Task: estimate the DD-PBE0 on HSE06 geometries result for Ge on Zr's site next to Mg on Zr's site in monoclinic ZrO2 (P21/c) (charge -1, spin 1/2, about C1 symmetry, nucleus: Zr with 7 O at 2.05 to 2.31 Å, 3.64 Å from the atom with the most spin) (remark: this charge is never the stable one; the isotropic part is numerically unsure by about 3 MHz; the isotropic part lacks core polarization).
Answer: isotropic ⁹¹Zr hyperfine coupling a 2.59 MHz